First-principles data

PBEsol + Landauer transport run on fcc Cu(111) / 1 atomic plane of hcp Ti(0001) / fcc Cu(111) junction, listed from the bottom up, matched at 4:3:4 surface cells, strained by up to 0.4%, each crystal's close-packed rows turned from the last one's by 30° then 30°, the two leads twinned (remark: the same calculation in r2SCAN missed its lab check on sharp joins of pure metals; an idealized interface; a layer is distorted or partly rebuilt; its magnetic state is unsure) finished: AR = 1.01 fΩ m², electron reflection coefficient R (mean) = 53.0 %, Landauer conductance divided by cross-sectional area = 0.5248 ×10¹⁵ S/m²
r²SCAN + Landauer transport run on Σ17 (530)[001] symmetric tilt grain boundary in bcc Mo (remark: this method missed its lab check) finished: AR = 0.866 fΩ m², electron reflection coefficient R (mean) = 50.9 %, Landauer conductance divided by cross-sectional area = 0.5883 ×10¹⁵ S/m²